compound	space group	method	result
CuTi$_2$Se$_4$	Fd$\bar{3}$m, No. 227	DFT (r2SCAN)	average net Bader charge per Cu atom 0.48 e; average net Bader charge per Ti atom 1.67 e; average net Bader charge per Se atom -0.96 e
KAgAl2Cl8	R-3	r²SCAN+rVV10	energy offset between the first and second valence bands 0.00 eV
LaPt$_4$Ga$_2$Al	R$\bar{3}$m, No. 166	DFT (r2SCAN)	rigidity modulus 53.6 GPa; Young's modulus 143 GPa; transverse contraction ratio 0.33; density ρ 12.7 g/cm3; bulk modulus under hydrostatic loading 138 GPa; elastic anisotropy index Aᵁ 0.11
LaMg$_5$Ga$_2$	Immm, No. 71	DFT (r2SCAN)	nearest-neighbour bond length d(Mg–Ga) 2.71 angstrom; nearest-neighbour bond length d(La–Ga) 3.24 angstrom
Mg$_3$Rh$_3$Ga	Cmmm, No. 65	DFT (r2SCAN)	elastic stiffness constant C$_{11}$ 178 GPa; elastic stiffness constant C$_{12}$ 76.0 GPa; elastic stiffness constant C$_{13}$ 76.4 GPa; elastic stiffness constant C$_{22}$ 175 GPa; elastic stiffness constant C$_{23}$ 50.3 GPa; elastic stiffness constant C$_{33}$ 199 GPa
ScV6Ge6	P6/mmm	DFT (r2SCAN)	Sc 3d contribution to N(E$_F$) in states per eV per Sc atom 0.13; V 3d contribution to N(E$_F$) in states per eV per V atom 0.40; Ge 4s contribution to N(E$_F$) in states per eV per Ge atom 0.007; Ge 4p contribution to N(E$_F$) in states per eV per Ge atom 0.063
CoSO$_4$	P3$_1$21, No. 152	r²SCAN+U	splitting between the top valence band and the next same-spin band 0.02 eV
HfCu$_4$Zn$_5$	P4/mmm, No. 123	DFT (r2SCAN)	reflectivity at 450 nm 42 %; reflectivity at 550 nm 63 %; reflectivity at 633 nm 81 %; reflectivity at 650 nm 83 %
Li$_4$SnOsO$_6$	C2, No. 5	DFT (r2SCAN)	V/N 9.7 Å^3/atom
SrFe$_2$(SO$_3$)$_4$	P2/m, No. 10	r²SCAN+U	electron density-of-states effective mass 14 m0; N$_c$ at 300 K 1.4e+21 cm^-3; energy separation to the next conduction band of the same spin 0.05 eV; hole effective mass m$_h$* 5.5 m0; m$_h$* (DOS) 5.1 m0; effective density of states at the valence band edge at 300 K 2.9e+20 cm^-3
KAg$_2$ZnF$_5$	Immm, No. 71	r²SCAN shifted to the HSE06 gap	refractive index n along [100] at λ = 589 nm 1.62; real part of the refractive index for E ∥ b at 589 nm 1.61; refractive index at 589 nm for light polarized along c 1.63
Y$_2$IrPd$_3$Ge$_4$	P$\bar{4}$m2, No. 115	DFT (r2SCAN)	interband contribution to ε$_2$ at 0.5 eV 42; interband contribution to ε$_2$ at 0.75 eV 26; interband contribution to ε$_2$ at 1 eV 26; interband contribution to ε$_2$ at 1.25 eV 25; interband contribution to ε$_2$ at 1.5 eV 26; interband contribution to ε$_2$ at 2 eV 13